Ir₂FeGa (Cmcm, No. 63) by r2SCAN meta-GGA -> highest magnetic moment on any atom 3.37 μ_B, magnetization 0.00 T, abs((N_↑ − N_↓)/(N_↑ + N_↓)) at E_F 0.00 %, energy of the lowest non-ferromagnetic order relative to the ferromagnetic state -80 meV per magnetic atom
HfWO₄ (Pmc2₁, No. 26) by r²SCAN+U -> elastic shear modulus 44 GPa, Young's modulus 124 GPa
BeB2O4 (Pc) by r2SCAN meta-GGA -> elastic shear modulus 167 GPa, Young's modulus 396 GPa
Co₂Rh (311) surface (Fd-3m, No. 227) by r2SCAN meta-GGA -> work function Φ 4.6 eV
NiInGe (P4/nmm, No. 129) by r2SCAN meta-GGA -> ΔH_f -0.2 eV/atom
BaCo₂NbN₃ (P4/nmm, No. 129) by r2SCAN meta-GGA -> volume 14 Å³/atom
MgBe(SeO₄)₂ (001) surface (P-4, No. 81) by r2SCAN meta-GGA -> surface formation energy 0.7 J/m^2
MnZn2Ga2P4 (R3m) by r²SCAN+rVV10 -> ΔH_f -0.4 eV/atom
Ni₂B (I4/mcm, No. 140) by r²SCAN, harmonic -> lowest Γ-point optical phonon frequency (r2SCAN, negative if imaginary) 159 cm^-1, highest q = 0 phonon frequency from the analytic part of the r2SCAN dynamical matrix 498 cm^-1, lowest cell-doubling phonon frequency (r2SCAN, negative if imaginary) 123 cm^-1, frequency of the leading phonon instability in r²SCAN (negative, 0 if no mode is unstable) 0 cm^-1, highest r2SCAN phonon frequency 568 cm^-1, mean vibrational frequency from the r²SCAN functional 306 cm^-1
MgFeHfVO6 (R3), start: HSE06 by DFT (HSE06) -> HSE06 starting-point band gap for G0W0 2.36 eV
Zr3O (P6222), (11-21) surface by r2SCAN meta-GGA -> surface formation energy 1.9 J/m^2
KBaLaTi₂ReO₉ (P4mm, No. 99) by r²SCAN+U -> highest magnetic moment on any atom 0.96 μ_B, magnetization 0.00 T, abs((N_↑ − N_↓)/(N_↑ + N_↓)) at E_F 0.00 %, energy of the lowest non-ferromagnetic order relative to the ferromagnetic state -200 meV per magnetic atom
NbInSn (P4/nmm, No. 129) by r2SCAN meta-GGA -> magnetic moment per atom 0.0 μ_B/atom
AuHfTiO₅ (Cmm2, No. 35) by r²SCAN+U -> mass per unit volume 8.14 g cm⁻³, energy above the lowest-energy combination of other phases 60 meV/atom
Zn2Sc2S5 (I4/mmm) by r²SCAN+rVV10 -> volume 19 Å³/atom
KP₃I₄ (P2₁/c, No. 14) by r²SCAN+rVV10 -> ΔH_f -0.4 eV/atom